Simulation summary

Formula, Space group, Theory, Remark, Top optical phonon [cm⁻¹]
Cu3ScAl2Se6, C2, PET-OMat-S+D3(BJ) (machine-learned potential), without LO-TO splitting, 355
rhombohedral Y3Co7Ni2, R-3m, SevenNet-0 (machine-learned potential), without LO-TO splitting, 262